Within HSE06 hybrid DFT, Li2CuSb in F-43m is found to have a computed least direct gap of 1.79 eV and a density of 5.24 g/cm³.

Mg4ON2 in Fd-3m was studied in HSE06 hybrid DFT, where its computed least direct gap equals 1.40 eV.

α-mercuric iodide was studied in HSE06+D3, where its computed least direct gap equals 2.05 eV, its computed band gap with spin-orbit coupling equals 1.70 eV, its density equals 6.52 g/cm³ and its energy above competing phases equals -73 meV/atom. Experiment gives it a band gap of 2.13 eV (tetragonal, 298 K), a band gap of 2.1 eV (red tetragonal, 300 K) and a density of 6270 kg/m³.

Within HSE06 hybrid DFT, zinc selenate in I-4 is found to have a computed least direct gap of 5.86 eV, a computed band gap with spin-orbit coupling of 5.40 eV, a density of 3.26 g/cm³ and an energy above competing phases of -39 meV/atom.